## bare (100) facet of CoO, top Co atom (originally bonded to 5 O) carrying 2 CH3COO (the surface has 2 H on its O atoms), 1.42 nm² cell
r2SCAN+rVV10 results
Bader charge of the Co atom: 1.23 e
total Bader charge of the ligands: -1.47 e
outward displacement of the Co atom: 0.75 Å
length of the Co atom's shortest bond to the surface: 1.89 Å
number of the Co atom's remaining bonds to the surface: 2

## polar orthorhombic HfO$_{2}$ (Pca2$_{1}$, #29), Co-on-Hf substitution
DFT-r2SCAN results
remark: this charge state isn't settled
Bader charge of the Co atom (defect charge -3): 0.87 e
Bader charge of the Co atom (defect charge -5): 0.08 e